MnNiAl<sub>2</sub> (P4/mmm) by hybrid DFT (HSE06) => near-Fermi-level density of states (DOS, window half-width ≈ 0.4 eV) 0.293 states/eV per atom, spin polarization near the Fermi level -6.98 %, largest on-site spin moment 3.384 μ_B
Ti<sub>4</sub>C<sub>2</sub>PSe (P-6m2) by DFT (PBEsol) => near-Fermi-level density of states (DOS, window half-width ≈ 0.4 eV) 0.426 states/eV per atom
ZrTaIr<sub>2</sub>Si<sub>2</sub> (P2<sub>1</sub>/m), point defect Mo<sub>Ta</sub>, on 1 of 4 sublattice sites by hybrid DFT (HSE06) => near-Fermi-level density of states (DOS, window half-width ≈ 0.4 eV) 0.344 states/eV per atom
TaRuNiCu (Pmmm), point defect Ti<sub>Ta</sub>, on 1 of 8 sublattice sites by hybrid DFT (HSE06) => near-Fermi-level density of states (DOS, window half-width ≈ 0.4 eV) 0.168 states/eV per atom
Ir2RhCo4Ni (P4/mmm) by DFT (r2SCAN) => near-Fermi-level density of states (DOS, window half-width ≈ 0.4 eV) 0.929 states/eV per atom, spin polarization near the Fermi level -47.98 %, largest on-site spin moment 2.167 μ_B
Hf3Fe2In3 (P31m), Cd substituting for In, 1 in 9 by r²SCAN+SOC => near-Fermi-level density of states (DOS, window half-width ≈ 0.4 eV) 0.710 states/eV per atom
Ga<sub>5</sub>N<sub>4</sub>As (R3m), point defect P<sub>N</sub> (site 2 of 4), on 1 of 16 sublattice sites by AM05 => near-Fermi-level density of states (DOS, window half-width ≈ 0.4 eV) 0.092 states/eV per atom
Ru2NiAg (Cmmm) by HSEsol => near-Fermi-level density of states (DOS, window half-width ≈ 0.4 eV) 0.810 states/eV per atom
Co<sub>2</sub>AlSi<sub>2</sub> (P-3m1), point defect Mo<sub>Co</sub>, 5.56% Mo substitution by DFT (PBEsol) => near-Fermi-level density of states (DOS, window half-width ≈ 0.4 eV) 0.399 states/eV per atom
IrNi3B2 (C2/m) by DFT (r2SCAN) => near-Fermi-level density of states (DOS, window half-width ≈ 0.4 eV) 0.546 states/eV per atom
Zr<sub>2</sub>Pd<sub>2</sub>Ag<sub>2</sub>InAl (P-4m2), point defect V<sub>In</sub><sup>×</sup>, 32-atom supercell by SCAN+rVV10 => near-Fermi-level density of states (DOS, window half-width ≈ 0.4 eV) 0.462 states/eV per atom
tin ditelluride (P-3m1), point defect Te<sub>Sn</sub><sup>×</sup>, 27-atom supercell by MS2 => near-Fermi-level density of states (DOS, window half-width ≈ 0.4 eV) 0.521 states/eV per atom